Simulation summary

Crystal & System & Method & Kinetic energy of the S along the normal (at 8.87 fs) [eV] & Kinetic energy of the S along the normal (at 19.83 fs) [eV] & Kinetic energy of the S along the normal (at 35.2 fs) [eV] & Kinetic energy of the S along the normal (at 53.36 fs) [eV] & Kinetic energy of the S along the normal (at 83.08 fs) [eV] \\
\hline
surface obtained by adding 7.2 S atoms per nm² to bare Mo(110) & recoil ejection of S from the surface, kick along the outward normal to the S atom, which has 4 S-Mo bonds to the surface and lies 0.01 Å below the highest atom, 0.84 nm² cell at 0 K, one trajectory after a recoil of 6.345 eV & r²SCAN molecular dynamics & 5.01 & 2.88 & 1.30 & 0.72 & 0.40 \\